With PBE+D3(BJ), we obtain for InBSb2 (P3m1, no. 156) a density of states within about 0.2 eV of the Fermi level of 0.243 states/eV per atom and a mean Fermi velocity of 4.758 10⁵ m/s.

With PBE, we obtain for LiPt4PBi2 (P4/mmm) a density of states within about 0.2 eV of the Fermi level of 0.541 states/eV per atom.

Calculations on AgNi3InBi (P-6m2, no. 187) with PBE yield a density of states within about 0.2 eV of the Fermi level of 0.575 states/eV per atom.

Calculations on SbCrO3 (P4mm, no. 99) (under an applied pressure of 6 GPa) with PBEsol (remark: doubtful) yield a density of states within about 0.2 eV of the Fermi level of 0.122 states/eV per atom and a spin polarisation near the Fermi level of 81.13 %.

With PBEsol+D3, we obtain for Sn3CGe2 (I-4m2, no. 119) (+0.75% (001) biaxial strain) a density of states within about 0.2 eV of the Fermi level of 0.189 states/eV per atom.

Calculations on PdNi3Ge4 (Pm, no. 6) with PBE yield a density of states within about 0.2 eV of the Fermi level of 0.318 states/eV per atom.

Calculations on Zn3PSb (Pmm2, no. 25) with PBEsol yield a density of states within about 0.2 eV of the Fermi level of 0.177 states/eV per atom.

With r2SCAN, we obtain for VWC2 (Pmm2, no. 25) a density of states within about 0.2 eV of the Fermi level of 0.716 states/eV per atom and a mean Fermi velocity of 2.997 10⁵ m/s.

With MS2, we obtain for Ta2NbMoC4 (R3m, no. 160) a density of states within about 0.2 eV of the Fermi level of 0.387 states/eV per atom.

Calculations on TiWSi4 (Amm2, no. 38) with SCAN yield a density of states within about 0.2 eV of the Fermi level of 0.468 states/eV per atom.

With r2SCAN, we obtain for Hf2ZrN2 (R3m, no. 160) (remark: doubtful: the average over energy may be far from the value at the Fermi level itself, and can even change the other way) a density of states within about 0.2 eV of the Fermi level of 0.305 states/eV per atom.

With PBE, we obtain for Sr2ZrRuO6 (C2/m, no. 12) (-2.4% axial strain along [001] at fixed cross-section) a density of states within about 0.2 eV of the Fermi level of 0.265 states/eV per atom, a spin polarisation near the Fermi level of -98.38 %, a largest spin moment on one atom of 1.404 μB and a uniaxial stress, positive in tension of -7.258 GPa.

Calculations on PbSi2CGe2 (P3m1, no. 156) with PBEsol (remark: doubtful) yield a density of states within about 0.2 eV of the Fermi level of 0.321 states/eV per atom.

Calculations on GeSi3C4 (Pmm2, no. 25) (under an applied pressure of 4 GPa) with r2SCAN+rVV10 yield a density of states within about 0.2 eV of the Fermi level of 0.177 states/eV per atom.

With PBEsol, we obtain for AuCuSnBi (P2/m, no. 10) (uniaxial strain ε = +1.6% along [010]) a density of states within about 0.2 eV of the Fermi level of 0.401 states/eV per atom.

Calculations on Mn2OSe (R-3m, no. 166) with PBE+U yield a density of states within about 0.2 eV of the Fermi level of 0.173 states/eV per atom, a mean Fermi velocity of 4.279 10⁵ m/s, a spin polarisation near the Fermi level of 2.53 % and a largest spin moment on one atom of 4.538 μB.

Calculations on antiperovskite Sc3AlC (Pm-3m) with rSCAN yield a density of states within about 0.2 eV of the Fermi level of 0.133 states/eV per atom.

With PBEsol, we obtain for SnSi2 (I-4m2, no. 119) (lattice parameters set to GeSi2 values) a density of states within about 0.2 eV of the Fermi level of 0.043 states/eV per atom, a shear modulus (Hill average) of 35.48 GPa, a Young's modulus (Hill average) of 97.80 GPa, an elastic constant C11 of 187.0 GPa, an elastic constant C12 of 103.5 GPa and an elastic constant C13 of 116.2 GPa.

Calculations on A15 V3Ge (Pm-3n) with PBE yield a density of states within about 0.2 eV of the Fermi level of 1.492 states/eV per atom.

Calculations on TaNbSi2 (R-3m) (at 12 GPa) with PBEsol yield a density of states within about 0.2 eV of the Fermi level of 0.608 states/eV per atom and a mean Fermi velocity of 5.237 10⁵ m/s.

With r2SCAN+rVV10, we obtain for In4C2Ge (R3m, no. 160) a density of states within about 0.2 eV of the Fermi level of 0.283 states/eV per atom.

Calculations on WSe3 (Pm-3m) with PBEsol+SOC yield a density of states within about 0.2 eV of the Fermi level of 0.755 states/eV per atom and a mean Fermi velocity of 5.336 10⁵ m/s.

With r2SCAN, we obtain for Co4Al3Si (R3) (-0.8% biaxial strain in the (0001) plane) a density of states within about 0.2 eV of the Fermi level of 0.666 states/eV per atom, a spin polarisation near the Fermi level of -33.55 % and a largest spin moment on one atom of 0.774 μB.

Calculations on C54 titanium disilicide (Fddd, no. 70) (uniaxial strain ε = +2% along [001]) with vdW-DF-C09 yield a density of states within about 0.2 eV of the Fermi level of 0.384 states/eV per atom.